First-principles data

crystal	space group	case	theory	remark	result
lone Cr atom on free-standing graphene with a V3 trivacancy	-	in its adsorbed configuration	r2SCAN+rVV10	-	QB(Cr) 1.27 e; Hirshfeld spin population of Cr, N↑ − N↓ 2.78 μB; N↑ − N↓ 2 μB; r_min(Cr–C) 1.95 angstrom
SiBr2(CH3)2* fragmentation step giving SiBr2CH3* + CH3* on an Mo(110) slab	-	-	optB88-vdW//rev-vdW-DF2	the same calculation in rev-vdW-DF2 missed its lab check; the path may rise further; only an estimate, as no saddle converged; further bonds break past the saddle	transition-state energy relative to the adsorbed reactant 0.16 eV; transition-state energy relative to the gas-phase reactant -0.85 eV
non-crystalline In–Ga–Zn oxide with [In]:[Ga]:[Zn] = 2:1:2	-	O atom (of a hydroxyl; neighbours Zn at 1.97 Å (which has 5 O), In at 2.25 Å (6 O); H at 0.983 Å; 0.98 Å from the defect) at interstitial H (charge +1; as a hydroxyl; nearest metals Ga at 2.3 Å, Zn at 2.5 Å, In at 2.5 Å, Ga at 2.6 Å and Zn at 2.9 Å)	LAK on r2SCAN geometries	such values missed their lab check; a learned potential made the glass	¹⁷O quadrupole coupling C_Q (eQV_zz/h) -5.05 MHz; EFG asymmetry parameter η 0.44
antipolar Pbca phase of ZrO2 with Lu and Nb substituted on 3.12% and 3.12% of the cation sites, respectively	-	relaxed lattice parameters and positions (zero stress), one Zr30LuNbO64 SQS, no configurational averaging	r2SCAN+rVV10	-	ECN of O 3.4; mean bond distance of O to its bonded neighbours 2.145 angstrom
fluorinated α-Al2O3(0001) with 15.3 F/nm²	-	ligand transfer F* + GeCl4 → Cl* + GeFCl3, which hands Cl to a top Al atom (originally bonded to 3 O and 3 F), simulation cell with a 1.37 nm² cross-section parallel to the surface	transition-state theory on RPBE//r2SCAN+rVV10	r2SCAN+rVV10 missed its lab check on barriers; a lower path may exist; a surface atom is also pulled from its site	log10 of the rate per vacant site in s⁻¹ for barrier crossing from the gas phase, 1 Torr and 150 °C -43.6; log10 of the rate per vacant site in s⁻¹ for barrier crossing from the gas phase, 1 Torr and 250 °C -34.9; log10 of the rate per vacant site in s⁻¹ for barrier crossing from the gas phase, 1 Torr and 350 °C -29.0
Si-terminated fluorite NiSi2(111) roughened by a half-monolayer strip of its own atoms between two straight steps	-	cut with its top layer 0.78 Å above the next (Ni) layer, steps about 13.2 Å apart, 100 Å² surface cell	r²SCAN	not checked against measurements	k∥-conserving fraction of electron reflection 0.69; electron band-switching probability on reflection 0.24
a single Rh adatom on bare GaAs(110)	-	-	transition-state theory on r2SCAN+rVV10	this method missed its lab check on barriers; it lies within the top layers, so is no ordinary adatom	hopping rate per path in the second easiest direction at 25 °C 3.4e-19 s⁻¹; hopping rate per path in the second easiest direction at 100 °C 5.1e-13 s⁻¹; hopping rate per path in the second easiest direction at 250 °C 5.6e-06 s⁻¹; hopping rate per path in the second easiest direction at 400 °C 0.045 s⁻¹
Ga-doped SiGe (F-43m, 7.3×10²⁰ cm⁻³, 3.12% of Ge sites substituted)	-	ordered alloy, periodic dopants in charge state q = 0, undoped lattice parameters from r2SCAN, w/o SOC	r²SCAN	the same calculation in HSE06 missed its lab check	m_opt (pristine host, rigid-band model, equal hole density) 0.317 m₀; rigid-band unscreened plasma energy of the pristine host at equal hole density 1.78 eV
amorphous TiO2 with 4.1 OH per nm²	-	HfCl4 adsorbed on a full inhibitor layer of 3-hexyne (bound by hexyne + H* → C6H11*; 2.7 per nm²), less one molecule per cell,, 1.46 nm² cell, gas at 10 Pa	transition-state theory on optB88-vdW//r2SCAN+rVV10	not checked against measurements; one patch of a glass that a learned potential made; with estimated vibrations	lg θeq for molecular adsorption at 250 °C, with no reactions considered 0.0
Ge in place of one Mo atom 1.2 Å below the Si-terminated hexagonal MoSi2(10-11) surface	-	Ge relaxes off the site	r2SCAN+rVV10 on rescaled rev-vdW-DF2 geometries	the same calculation in rev-vdW-DF2 missed its lab check on pure metals	substitution energy of Ge for Mo relative to bulk Ge and bulk Mo 2.41 eV; energy change on moving the impurity to this site from an equivalent site 4.6 Å below the surface -2.64 eV
SiBr2Cl* → SiBr2* + Cl* on the Si-terminated tetragonal WSi2(112) surface	-	-	harmonic transition-state theory on rev-vdW-DF2	this method missed its lab check on barriers	log10 of the forward rate constant in s⁻¹ at 200 °C 10.5; log10 of the forward rate constant in s⁻¹ at 300 °C 10.9; log10 of the forward rate constant in s⁻¹ at 400 °C 11.1; log10 of the reverse rate coefficient in s⁻¹ per surface site at 300 °C, for unit coverages of the reacting species 6.7
α-quartz SiO2	-	(C_Si + N_O) complex, charge 0, spin 1/2, about C1 symmetry, nucleus: Si with 4 O at 1.61 to 1.64 Å, 3.62 Å from the atom with the most spin	r2SCAN on HSE06 geometries	the isotropic part lacks core polarization	isotropic ²⁹Si hyperfine parameter A_iso -2.20 MHz; axial spin-dipolar term b of the ²⁹Si A-tensor (A∥ = a_iso + 2b) -0.74 MHz
La2BiO2	I4/mmm	r2SCAN structure	r2SCAN with spin–orbit coupling + Boltzmann transport with a constant mean free path	not checked against measurements	transverse Lorentz-force magnetoresistance Δρ/ρ (mean over three axes, B × MFP = 100 T nm) 0.41 %; transverse Lorentz-force magnetoresistance Δρ/ρ (mean over three axes, B × MFP = 1000 T nm) 22 %; orbital magnetoresistance with field parallel to current (average of three axes, B times mean free path = 100 T nm) 0.067 %; orbital magnetoresistance with field parallel to current (average of three axes, B times mean free path = 1000 T nm) 1.3 %
non-crystalline In–Ga–Zn oxide with [In]:[Ga]:[Zn] = 1:1:2	-	O atom (neighbours Ga at 1.83 Å (which has 4 O), Zn at 1.91 Å (4 O), Zn at 1.94 Å (4 O), Zn at 2.50 Å (5 O)), quenched sample #1, defects: none, rearranged to lower energy, broadening: 1 eV, energy calibration: measured ZnO peak	r2SCAN with half a core hole	such values missed their lab check; a learned potential made the glass	photon energy at which the O K-edge absorption cross section first reaches 0.25 Mb 532.57 eV; intensity-weighted mean energy of the O K-edge absorption (528–548 eV) 538.97 eV; location of the 1st of 3 maxima in the O K-edge absorption cross-section 537.7 eV; O K-edge NEXAFS peak energy (2nd peak out of 3) 543.8 eV; O K-edge photoabsorption peak location (no. 3 of 3) 546.8 eV
c-BN	-	point defect C_N, q = -1, defect density 1×10²⁰ cm⁻³, without phonon-carrier scattering	r2SCAN + T-matrix and Boltzmann transport	this method missed its lab check on dopants that give free carriers; the defect's scattering is probably a little low	thermal conductivity (lattice part, 200 K) 1600 W m-1 K-1; thermal conductivity (lattice part, 400 K) 589 W m-1 K-1; thermal conductivity (lattice part, 600 K) 413 W m-1 K-1
Si(110), with one H on each top Si atom	-	AsH3 adsorbed, 1.25 nm² cell, gas at 10 Pa	transition-state theory on rev-vdW-DF2//r2SCAN+rVV10	not checked against measurements	lg θeq for molecular adsorption at 250 °C, with no reactions considered -9.0
reaction Cu(CH3N(CH3)CH2C(CH3)O)(dmap)* → Cu(dmap)* + CH3N(CH3)CH2C(CH3)O* on Al-terminated θ-CuAl2(001)	-	dmap: 1-dimethylamino-2-propoxide	harmonic transition-state theory on rev-vdW-DF2	this method missed its lab check on barriers; a bond is so stretched that an adsorbate may be little more than its pieces; an earlier saddle may be higher	log10 of the forward rate constant in s⁻¹ at 200 °C 7.6; log10 of the forward rate constant in s⁻¹ at 300 °C 8.5; log10 of the forward rate constant in s⁻¹ at 400 °C 9.1
neutral C atom interacting with a neutral Fe atom in vacuum	-	head-on impact, CM-frame energies, lowest electronic state obtained	scalar-relativistic PBE0	not checked against measurements	r_min(E = 1 eV) 1.190 angstrom; r_min(E = 3 eV) 1.139 angstrom; r_min(E = 10 eV) 1.028 angstrom; r_min(E = 30 eV) 0.877 angstrom; r_min(E = 100 eV) 0.691 angstrom; r_min(E = 300 eV) 0.520 angstrom
V single atom on freestanding graphene with a V6 hole (one C6 ring removed) edged by 6 substitutional O atoms	-	-	rev-vdW-DF2 on r2SCAN+rVV10 geometries	the same calculation in r2SCAN+rVV10 missed its lab check	depth of the deepest binding site below the free-atom energy (positive if bound) 3.33 eV; relative energy of the deepest site (zero: adatom on pristine sheet) -2.06 eV
gaseous SiF2(SMe)	-	name: difluoro(methanethiolato)silicon	ωB97M-V without VV10//ωB97X-D3(BJ)	-	μ_tot 2.54 D
F occupying the oxygen site in amorphous 5:1:6 In-Ga-Zn oxide	-	charge -1, as a fluoride ion, with two electrons trapped near it, with F bonded to Ga at 1.89 Å, In at 2.37 Å, In at 2.42 Å	r²SCAN	a learned potential made the glass; in a larger cell the conduction band may take its electrons	highest harmonic vibrational frequency of the defect atoms (host fixed) 392 cm⁻¹; Bader effective charge of that F -0.80 e
cubic MgCu4In	F-43m	at the r2SCAN equilibrium geometry	r2SCAN + Boltzmann transport with a constant relaxation time	this method missed its lab check on Hall coefficients for a constant mean free path; the mean Hall coefficient's sign depends on the scattering that is assumed	weak-field ordinary Hall coefficient at 295 K -0.302 ×10⁻¹⁰ m³/C
AsBr2 + Cl⁻ channel of DEA to gaseous AsClBr2	-	-	CCSD(T)//ωB97X-D3(BJ)	not checked against measurements	Eth (thermochemical, 0 K) -0.47 eV
cubic W	Im-3m	tensile axis [111], superimposed isotropic tension held at 2 GPa, remaining stresses relaxed, with the hydrostatically expanded crystal as the stress and strain reference	r²SCAN	-	length of the most stretched W–W bond at 12.5% tensile strain 3.092 angstrom; length of the most stretched W–W bond at 15% tensile strain 3.161 angstrom; length of the most stretched W–W bond at 17.5% tensile strain 3.229 angstrom; length of the most stretched W–W bond at 20% tensile strain 3.298 angstrom; length of the most stretched W–W bond at 22.5% tensile strain 3.367 angstrom; length of the most stretched W–W bond at 25% tensile strain 3.435 angstrom